DFT results

gas-phase dissociative electron attachment e⁻ + TeMe(vinyl) → TeMe + C2H3⁻ / CCSD(T)//ωB97X-D3(BJ) (remark: not checked against measurements) / reaction threshold energy from thermochemistry at 0 K: 1.95 eV
gas-phase dissociative electron attachment e⁻ + SiCl3(OtBu) → SiCl2(OtBu)⁻ + Cl / ωB97M-V//ωB97X-D3(BJ) (remark: not checked against measurements) / reaction threshold energy from thermochemistry at 0 K: 2.33 eV
ionizing collision of an electron with a free C₂H₅Br molecule producing C₂H₅ + Br⁺ + 2e, parent molecule: bromoethane / ωB97M-V//ωB97X-D3(BJ) / reaction threshold energy from thermochemistry at 0 K: 14.62 eV
OH⁻ formation from gaseous SiH(OH) by electron-induced ion-pair dissociation, leaving SiH⁺ / B2GP-PLYP-D3(BJ)//ωB97X-D3(BJ) (remark: not checked against measurements) / reaction threshold energy from thermochemistry at 0 K: 11.20 eV
gas-phase dissociative ionization e⁻ + GeMe3(OCH2CF3) → GeMe2(OCH2CF3)⁺ + CH3 + 2 e⁻ / PBE0-D3(BJ)//ωB97X-D3(BJ) (remark: not checked against measurements) / reaction threshold energy from thermochemistry at 0 K: 9.79 eV
dissociative (e,2e) ionization of gas-phase AlH₂(PH₃) to PH₃⁺ and neutral AlH₂ / r²SCAN-D4//ωB97X-D3(BJ) (remark: not checked against measurements) / reaction threshold energy from thermochemistry at 0 K: 10.37 eV
gas-phase dissociative electron attachment e⁻ + TiCl2(OEt) → TiCl(OEt)⁻ + Cl / r²SCAN-D4//ωB97X-D3(BJ) (remark: not checked against measurements) / reaction threshold energy from thermochemistry at 0 K: 4.19 eV
gas-phase dissociative ionization e⁻ + Mg(tBu)Cl → Mg(tBu) + Cl⁺ + 2 e⁻ / r²SCAN-D4//ωB97X-D3(BJ) (remark: not checked against measurements) / reaction threshold energy from thermochemistry at 0 K: 17.75 eV